First-principles data

formula	space group	case	theory	remark	result
Pca2_1 HfO2 with 12.5 cat.% Y clustered on adjacent cation sites and compensating V_O on 3.12% of O sites	-	zero stress, Hf28Y4O62 supercell, homogeneous switching with the polar and spacer layers exchanging roles	PBEsol	not checked against measurements	switching barrier 54.2 meV per formula unit; energy of the reversed state relative to the start, with the dopants left in place 44.1 meV per formula unit; spontaneous polarization (half the charge switched along c) 42.7 μC/cm²
nickel monosilicide (NiSi)	Pnma, no. 62	O bound to the Si vacancy, O with 1 Si and 3 Ni neighbors, including Si vacancy formation, chemical potentials from gaseous O2 for O and the pure element for Si	r²SCAN+rVV10 on rescaled r²SCAN geometries	not checked against measurements	solution energy (without zero-point energy) 0.62 eV; solution energy (with zero-point energy from r2SCAN) 0.65 eV
NH2 adsorbed on bare tetragonal SrTiO3(001), TiO2-ended	-	coverage 0.83 per nm², intact	r²SCAN+rVV10	the real surface's reconstruction is left out	net Bader charge on the adsorbate -0.07 e; vacuum level shift on adsorption -0.37 eV; magnitude of the adsorbate's Hirshfeld spin moment 0.74 μB
amorphous In-Ga-Zn oxide (In:Ga:Zn = 1:3:6)	-	Zn atom (bonded to 4 O; 3.76 Å from the defect) at an O vacancy (charge +2; the missing O was bonded to 1 Ga and 3 Zn; nearest metals Zn at 2.0 Å, Zn at 2.1 Å, Zn at 2.1 Å, Ga at 2.5 Å and Zn at 3.2 Å)	HSE06 on r²SCAN geometries	such values missed their lab check; a learned potential made the glass	quadrupole coupling C_Q of ⁶⁷Zn -20.7 MHz
yttrium aluminum nitride (YAl3N4)	Cm, no. 8	Ba incorporated on the Al sublattice, ordered alloy structure, 2a position with 4 bonds to N averaging 1.96 Å in the host, growth conditions minimizing the defect formation energy, μ − μ(element) = -0.48 eV for Ba and -2.23 eV for Al	r²SCAN with HSE06 band edges + a polaron self-interaction correction	the host itself is unstable; the chemical potentials are unsure; not converged with the cell's size; not checked against measurements	formation energy with Fermi level at valence band top (charge 0) 2.33 eV
orthorhombic perovskite lead zirconium oxide	Pbam, no. 55	Ge incorporated on the Pb sublattice, at the 4g position with 4 O nearest neighbors at 2.50 Å on average	HSE06	a charge may not be stable; the host's gap is unsure	transition level above valence band (0/-2) 3.81 eV; transition level below conduction band (0/-2) 0.11 eV
single Co atom adsorbed on Ag(100)	-	-	transition-state theory on RPBE with r²SCAN+rVV10's prefactor	the same calculation in r2SCAN+rVV10 missed its lab check on barriers	rate per path of hopping in the easiest direction (25 °C) 170 s⁻¹; rate per path of hopping in the easiest direction (100 °C) 20000 s⁻¹; rate per path of hopping in the easiest direction (250 °C) 4.7e+06 s⁻¹; rate per path of hopping in the easiest direction (400 °C) 9.6e+07 s⁻¹
LaAlO3 in non-crystalline form	-	one Ar atom, at one cell's bottleneck, in a ring of 5 Al and 5 O atoms, centred 1.63 Å from the nearest atom of the undisturbed glass, closest contact Ar to O 2.51 Å	PBE0-D3(BJ) on r²SCAN+rVV10 geometries	not checked against measurements; a learned potential made the glass; bonds of the glass change; one of the path's saddles is unconfirmed, so the barrier may be too low	barrier to permeation (highest point of the easiest path through the glass, relative to the free gas) 3.37 eV; barrier to diffusion (highest point of the easiest path through the glass, relative to the lowest site) 2.85 eV
InAl3As4	P-43m	Co on Al's site, an ordered alloy	r²SCAN	-	unpaired electrons (charge +1) 1; unpaired electrons (charge -1) 3; unpaired electrons (charge -2) 2; local moment on the Co atom (charge +1, in its PAW sphere) 1.49 μB; local moment on the Co atom (charge -1, in its PAW sphere) 2.29 μB; local moment on the Co atom (charge -2, in its PAW sphere) 1.78 μB
Co(CH2CHCH2)(CO)3 on Si-terminated CoSi2(111) with 5.4 preadsorbed CH3 per nm²	-	in-plane cell area 1.49 nm²	rev-vdW-DF2	the surface itself rearranges	shortest bond from adsorbate Co to surface Si 2.67 Å; shortest bond from adsorbate Co to surface Co 2.70 Å; shortest bond from adsorbate C to surface Si 1.91 Å; shortest bond from adsorbate C to surface Co 1.82 Å; shortest bond from adsorbate O to surface Si 1.80 Å; longest Co-C bond length within the adsorbate 2.18 Å
reaction RuCl2(CO)3* → RuCl2(CO)2* + CO* on Ru/Si-terminated CsCl-type RuSi(110) precovered with 5.1 Cl per nm²	-	in-plane cell area 0.97 nm²	harmonic transition-state theory on optB88-vdW//rev-vdW-DF2	the same calculation in rev-vdW-DF2 missed its lab check on clean surfaces' barriers; the saddle has no imaginary mode on a rigid slab; the layer rearranges into a higher form than its reference, and a lower one may exist; may be too fast, as any rise to the separated fragments isn't counted	log10 of the reaction probability per collision from the gas (300 °C, if the layer doesn't block it) 0.0
OH-terminated α-cristobalite SiO2(101) with 4.9 OH nm⁻² as single silanols	-	reaction O-H* + BCl3 + MeNH2 → O-BCl2* + MeNH2·HCl (first ligand exchange), in-plane supercell area of 1.63 nm²	rev-vdW-DF2//r²SCAN+rVV10	r2SCAN+rVV10 missed its lab check on barriers; a barrierless path may exist; a higher saddle may lie on the way; the saddle covers only a later part of the step; the saddle covers only part of the step	reverse barrier (from the adsorbed products) 0.12 eV
indium mononitride (InN)	P63mc, no. 186	wurtzite, (0001)[2-1-10] shear, all other stress components relaxed	HSE06 on r²SCAN geometries	the same calculation in r2SCAN missed its lab check	ideal shear strength (estimated at r2SCAN's peak strain) 9.90 GPa
Ni substituting for Ti at the coincidence interface of C54 TiSi2(001) with Si-terminated 3C-SiC(111)	-	substituting for Ti 1.2 Å from the interface plane, one solute atom per 0.59 nm², matched at 3:7 surface cells, rotated by 10.7°, SiC strained by 1.6% and 1%, with a the shortest axis and c the longest	r²SCAN	not checked against measurements; an idealized interface, with no sites tried inside the SiC	segregation energy from a substitutional site in bulk TiSi2 (negative if bound) -1.70 eV
alpha-aluminium oxide	R-3c, no. 167	defect pair of Hf incorporated on the Al sublattice and Zr incorporated on the Al sublattice, lowest-energy structure taken separately for each charge	HSE06	not checked against measurements	relaxation volume (charge -1, Fermi level at the valence band top) 25.9 Å³; relaxation volume (charge -1, Fermi level at the conduction band bottom) 17.7 Å³
SiH4 adsorbed on Si-terminated Mo3Si(110) precovered with 7.4 Br per nm²	-	in-plane cell area 1.35 nm²	r²SCAN+rVV10//rev-vdW-DF2	a rough estimate, and no saddle	energy to press the molecule through the layer, relative to the gas 0.60 eV